Simulation summary

(101) surface of α-cristobalite SiO₂ with 4.9 Q³ silanols/nm², gain peak (mostly the antisymmetric O-C stretch of CH bonded to two O) in the infrared difference spectrum (after less before, reacting groups only, field normal to the surface, 20 cm-1 line width) of the step O-HfCl3* + HCOOH → O-HfCl2(O2CH)* + HCl (earlier: HfCl4 binds at O-H and loses Cl as HCl), simulation cell of 1.6 nm² by r²SCAN+rVV10 (remark: not checked against measurements; the product may have lower forms) -> increase in infrared intensity per cell (equivalent single line of the same height) 77 km/mol
hydrogen-terminated silicon (100)-(2×1) with one hydrogen atom at each end of every dimer, gain peak (mostly the rock of CH3 bonded to N; the lower in wavenumber of 2 such) in the infrared difference spectrum (after less before, reacting groups only, field normal to the surface, 20 cm-1 line width) of the step Si-H* + Hf(NEtMe)4 → Si-NEtMe* + HfH(NEtMe)3, simulation cell of 1.2 nm² by r²SCAN+rVV10 (remark: not checked against measurements; the product may have lower forms) -> increase in infrared intensity per cell (equivalent single line of the same height) 1.9 km/mol
hydroxyl-covered (0001) face of alpha-Al₂O₃ with 15.3 bridged OH groups/nm², gain peak (mostly the O-H stretch of OH bonded to two Al) in the infrared difference spectrum (after less before, reacting groups only, field normal to the surface, 20 cm-1 line width) of the step O-H* + (O)2MoF4* → (O)3MoF3* + HF (earlier: MoF6 binds at O-H and loses F as HF, then the grafted group loses F as HF to another O-H), simulation cell of 1.4 nm² by r²SCAN+rVV10 (remark: not checked against measurements; the product may have lower forms) -> increase in infrared intensity per cell (equivalent single line of the same height) 14 km/mol
clean Ge(001)-2×1, gain peak (mostly the Ge-H stretch of GeH bonded to three Ge) in the infrared difference spectrum (after less before, reacting groups only, field normal to the surface, 20 cm-1 line width) of the step GeH4(g) → GeH3* + H* (at the two atoms of one dimer (bare Ge and bare Ge)), 2.6 nm² cell by r²SCAN+rVV10 (remark: not checked against measurements; the product may have lower forms) -> increase in infrared intensity per cell (equivalent single line of the same height) 19 km/mol
sphalerite-type ZnS(110) with a 2:1 mix of molecular and dissociated (SH + H) H₂S, totaling one molecule per surface Zn, gain peak (mostly the S-H stretch of weakly hydrogen-bonded SH bonded to Si and Zn) in the infrared difference spectrum (after less before, reacting groups only, field normal to the surface, 20 cm-1 line width) of the step S-H* + SiMe3(NMe2) → S-SiMe3* + HNMe2, simulation cell of 1.2 nm² by r²SCAN+rVV10 (remark: not checked against measurements; the product may have lower forms) -> increase in infrared intensity per cell (equivalent single line of the same height) 3.8 km/mol
bare AlN(10-10), gain peak (mostly the umbrella of CH3 bonded to N) in the infrared difference spectrum (after less before, reacting groups only, field normal to the surface, 20 cm-1 line width) of the step Hf(NMe2)4 → Hf(NMe2)3* + NMe2*, 0.9 nm² cell by r²SCAN+rVV10 (remark: not checked against measurements; the product may have lower forms) -> increase in infrared intensity per cell (equivalent single line of the same height) 4.4 km/mol
NH₂/NH-terminated β-Si₃N₄(0001) (6.0 NH₂ nm⁻², 6.0 NH nm⁻²), gain peak (mostly the symmetric C-H stretch of CH3 bonded to O) in the infrared difference spectrum (after less before, reacting groups only, field normal to the surface, 20 cm-1 line width) of the step N-H* + SiPh(OMe)3 → N-SiPh(OMe)2* + MeOH, simulation cell of 1.5 nm² by r²SCAN+rVV10 (remark: not checked against measurements; the product may have lower forms) -> increase in infrared intensity per cell (equivalent single line of the same height) 33 km/mol
hydroxylated monoclinic HfO2(-111), with 2.3 terminal OH and 2.3 bridging OH per nm², gain peak (mostly the O-H stretch of hydrogen-bonded OH bonded to two Hf; the higher in wavenumber of 2 such) in the infrared difference spectrum (after less before, reacting groups only, field normal to the surface, 20 cm-1 line width) of the step O-H* + Si2Cl6 → O-Si(SiCl3)Cl2* + HCl (SiCl3 = trichlorosilyl), 1.3 nm² cell by r²SCAN+rVV10 (remark: not checked against measurements; the product may have lower forms) -> increase in infrared intensity per cell (equivalent single line of the same height) 51 km/mol
amorphous InGaZnO₄ surface model (OH coverage = 6.9 nm⁻²), gain peak (mostly the symmetric C-H stretch of CH3 bonded to Si) in the infrared difference spectrum (after less before, reacting groups only, field normal to the surface, 20 cm-1 line width) of the step O-H* + SiMe3(NMe2) → O-SiMe3* + HNMe2, simulation cell of 1.2 nm² by r²SCAN+rVV10 (remark: not checked against measurements; one small patch, and a learned potential made the glass; the product may have lower forms) -> increase in infrared intensity per cell (equivalent single line of the same height) 4.2 km/mol
Si0.5Ge0.5(100), with OH on each dimer's Si and H on its Ge, on alternate sides of the row, gain peak (mostly the rock of CH3 bonded to N) in the infrared difference spectrum (after less before, reacting groups only, field normal to the surface, 20 cm-1 line width) of the step O-H* + Hf(NMe2)4 → O-Hf(NMe2)3* + HNMe2, 1.2 nm² cell by r²SCAN+rVV10 (remark: not checked against measurements; one random arrangement of the alloy; the product may have lower forms) -> increase in infrared intensity per cell (equivalent single line of the same height) 11 km/mol